Computed values

## In4PAs2Sb (P-42m), neutral Sb on the P site (Sb_P), 32-atom cell, from the pure elements
GGA-PBEsol results
E_f: 0.2 eV

## TaNb3W2C3 (P3m1), neutral W on the Nb site (W_Nb) (site 3 of 3), 36-atom cell, from the pure elements
GGA-PBEsol results
E_f: 0.7 eV

## InGaZnO4 (R3m), neutral Zn interstitial, 28-atom cell, from the pure elements
GGA-PBEsol results
E_f: 3.6 eV

## TiPd14Sn (P4/mmm), neutral Pd vacancy (V_Pd) (site 1 of 5), 32-atom cell, from the pure elements
r²SCAN results
E_f: 1.5 eV

## ThIrSi3 (I4mm), neutral Th vacancy, 25-atom cell, from the pure elements
GGA-PBEsol results
E_f: 3.9 eV

## HfFe6Ga6 (Immm), neutral Hf on the Fe site (Hf_Fe) (site 2 of 2), 26-atom cell, from the pure elements
PET-OMat-S (machine-learned potential) results
E_f: 1.1 eV

## Ga3Al5N7As (Cm), neutral N vacancy (V_N) (site 6 of 7), 32-atom cell, from the pure elements
r²SCAN results
E_f: 4.7 eV

## V2NbTa2C5 (R3m), neutral V vacancy (site 1 of 2), 40-atom cell, from the pure elements
SCAN+rVV10 results
remark: doubtful: it includes the strain energy of another functional's geometry
E_f: 4.8 eV

## Ba3MnNb2O9 (P-3m1), neutral O vacancy (V_O) (next to 2 Nb), 30-atom cell, from the pure elements
vdW-DF2 results
remark: doubtful: it includes the strain energy of another functional's geometry
E_f: 6.4 eV

## YRhPt (Imma), neutral Pt-on-Y antisite, 36-atom cell, from the pure elements
r²SCAN results
E_f: 1.4 eV

## CsRbPdS2 (Imm2), neutral Rb self-interstitial (Rb_i), 35-atom cell, from the pure elements
SevenNet-0 (machine-learned potential) results
E_f: 1.1 eV

## SrCuSi3 (I4mm), neutral Si vacancy (4-fold site), 25-atom cell, from the pure elements
r2SCAN+D3(BJ)-ATM results
E_f: 0.9 eV

## BaIrSbO6 (P312), neutral O vacancy, 27-atom cell, from the pure elements
r2SCAN+D3(BJ)-ATM results
remark: doubtful: it includes the strain energy of another functional's geometry
E_f: 3.3 eV

## MgCdZn2O4 (Pmm2), neutral Mg vacancy (V_Mg), 32-atom cell, from the pure elements
r2SCAN+D3(BJ)-ATM results
E_f: 8.9 eV

## HfTi3C2N2 (Pmmm), neutral N vacancy (V_N) (next to 2 Hf and 4 Ti), 32-atom cell, from the pure elements
r²SCAN results
E_f: 3.2 eV

## Rh5Sn7 (I4mm), neutral Rh vacancy (V_Rh) (10-fold site), 36-atom cell, Sn-rich
rev-vdW-DF2 results
remark: doubtful: it includes the strain energy of another functional's geometry
E_f: 0.3 eV

## Ag3Cu2Al5 (Cm), neutral Al vacancy (next to 4 Ag, 6 Al and 2 Cu), 30-atom cell, from the pure elements
r2SCAN+SOC results
remark: doubtful: it includes the strain energy of another functional's geometry
E_f: 0.3 eV

## SnGe9Si2 (P-4m2), neutral Ge on the Sn site (Ge_Sn), 48-atom cell, from the pure elements
r²SCAN results
E_f: -0.3 eV

## HfTi2Ge2 (P4/mbm), neutral C at an interstitial site (C_i), 30-atom cell, from the pure elements
vdW-DF2 results
remark: doubtful: it includes the strain energy of another functional's geometry
E_f: 0.1 eV

## YScPd2 (Fm-3m), neutral Y on the Sc site (Y_Sc), 32-atom cell, from the pure elements
LDA results
E_f: 0.0 eV

## ScPd5Si (P4/mmm), neutral Sc vacancy, 28-atom cell, from the pure elements
HSE06 results
remark: doubtful: it includes the strain energy of another functional's geometry
E_f: 5.4 eV

## Sr3FeN3 (P63/m), neutral Li interstitial, 28-atom cell, from the pure elements
r2SCAN+rVV10 results
remark: doubtful: it includes the strain energy of another functional's geometry
E_f: 1.3 eV

## GaBAsSb (Pmm2), neutral As vacancy (V_As), 32-atom cell, from the pure elements
HSE06 results
remark: doubtful: it includes the strain energy of another functional's geometry
E_f: 1.1 eV

## Y3CuAl3Ge2 (P31m), neutral Al on the Ge site (Al_Ge), 27-atom cell, from the pure elements
LDA results
remark: doubtful: it includes the strain energy of another functional's geometry
E_f: 0.8 eV